formula & space group & theory & result \\
\hline
ZnC & P-3m1 & r²SCAN+rVV10 & average Bader volume per Zn atom 16.4 Å³; average Bader volume per C atom 9.0 Å³ \\
Y$_{2}$CrB$_{6}$ & Pbam & DFT (r2SCAN) & average Bader volume per Y atom 12.6 Å³; average Bader volume per Cr atom 10.4 Å³; average Bader volume per B atom 10.0 Å³ \\